crystal	space group	case	theory	remark	result
α-aluminium oxide	R$\bar{3}$c	calcium–hafnium defect pair ($\mathrm{Ca_{Al}}$–$\mathrm{Hf_{Al}}$), charge +2, spin 1, about C1 symmetry, nucleus: O with 3 Al at 1.86 to 1.93 Å and 1 Ca at 2.14 Å, 2.14 Å from the atom with the most spin	DD-PBE0 on HSE06 geometries	-	¹⁷O A$_{iso}$ -35.7 MHz; electron–nuclear dipolar coupling constant T for ¹⁷O (A∥ = A$_{iso}$ + 2T) -33.3 MHz; e²qQ/h for ¹⁷O -6.17 MHz; Voronoi atomic spin population ρ 0.394 electrons
MoP (molybdenum monophosphide)	P$\bar{6}$m2	freestanding 1.13 nm thick membrane with (11$\bar{2}$0) surface orientation, made, 7 atomic layers, with 5.6 O atoms/nm² adsorbed in an ordered layer on the top face	RPBE on rescaled r²SCAN geometries	not checked against measurements	adsorption energy per O atom relative to ½ O$_{2}$ (negative = bound, no ZPE) -3.19 eV
bare RuAl(110)	-	ordered monolayer of the thiol C12H10S (R-SH → RS* + ½ H2, R = biphenyl-4-yl)	r²SCAN+rVV10 on rev-vdW-DF2 geometries	this kind of calculation missed its lab check; r2SCAN+rVV10's magnetism here may be an artefact; at one density or more, a ring has leant over, and binds through its carbons	surface density that minimises the energy per molecule, of the two values 3.19 and 3.99 3.19 molecules/nm²
N dangling bond bonded to two Si and one Ga, close to the interface of Si$_{3}$N$_{4}$ on polar Al$_{0.25}$Ga$_{0.75}$N faces	-	1.5 Å into the amorphous Si3N4 from interface 1, the metal face, (0001), of Al0.25Ga0.75N against Si3N4, total charge 0, reaction: N-H + H′2 → N-H′ + HH′	HISS + transition-state theory with a kT/h prefactor	one path at one site in one model; not checked against measurements	log10 of the ZPE-corrected forward rate constant in s⁻¹ at 125 °C -6.1; log10 of the ZPE-corrected forward rate constant in s⁻¹ at 400 °C 1.9; log10 k_−1 (k_−1 in s⁻¹, reverse step, ZPE-corrected) at 125 °C -6.1; log10 k_−1 (k_−1 in s⁻¹, reverse step, ZPE-corrected) at 400 °C 1.9
Al3Ir	P63/mmc	free-standing 0.85 nm thick (11-20) film, 4 atomic layers	DFT-r2SCAN	-	DOS at E$_{F}$ 0.244 states/(eV atom)
reaction Co(acac)3* → Co(CH3C(O)CHC(CH2)O)(acac)2* + H* on Si-terminated CoSi2(111) precovered with 4.0 CH3 per nm²	-	1.49 nm² cell, acac: acetylacetonate	optB88-vdW//rev-vdW-DF2	the same calculation in rev-vdW-DF2 missed its lab check on clean surfaces' barriers	forward activation barrier from the adsorbed reactant 1.44 eV; energy of the activated complex relative to the reactant in the gas phase 0.38 eV
amorphous indium gallium oxide with an atomic In:Ga ratio of 2:1	-	Ga atom (bonded to 4 O; to 5 O without the defect; 2.51 Å from the defect) at an O vacancy with one H 2.6 Å away (charge -1; as H on metal; the missing O was bonded to 3 In and 1 Ga; the metals nearest to the vacant site are In at 1.7 Å, Ga at 2.2 Å, In at 2.2 Å, Ga at 2.5 Å and Ga at 3.5 Å)	DFT-r2SCAN	such values missed their lab check; a learned potential made the glass; metals trap two of the electrons, and in HSE06 such forms are almost never as stable as charge +1	⁷¹Ga quadrupole coupling constant (C_Q) -25.0 MHz; asymmetry η$_{Q}$ of the quadrupole coupling tensor 0.82
α-cristobalite SiO$_{2}$(101) at a single-silanol coverage of 4.9 groups/nm²	-	etch step (*O)SiF(CH3)2 + HF(g) → *OH + SiF2(CH3)2(g) (HF breaking the last Si-O back bond), 1.63 nm² cell	r²SCAN+rVV10	charges from the smooth valence density	Bader charge of the reacting O atom at the transition state -1.56 e; Bader charge of the reacting Si atom at the transition state 3.00 e; Bader charge of the reacting F atom at the transition state -0.81 e; Bader charge of the reacting H atom at the transition state 0.69 e